Simulation summary

La2AuGe3 (C2/m) was studied in r2SCAN meta-GGA, where its imaginary part of the interband dielectric function at 3 eV equals 17 and its imaginary part of the interband dielectric function at 5 eV equals 8.9.
Within r2SCAN meta-GGA, orthorhombic Ca2Ni2Si (Fdd2) is found to have an average Bader charge of Ca of 1.30 e, an average Bader charge of Ni of -0.97 e and an average Bader charge of Si of -0.66 e.
tetragonal HfRhPd2 (P4/mmm) was studied in r2SCAN meta-GGA, where its density of states at the Fermi level with spin-orbit coupling equals 0.74 per eV per atom.
Within r2SCAN with spin–orbit coupling, monoclinic BiInBr6 (C2) is found to have a VB spin splitting of 58 meV and a conduction-band spin splitting Δc of 360 meV.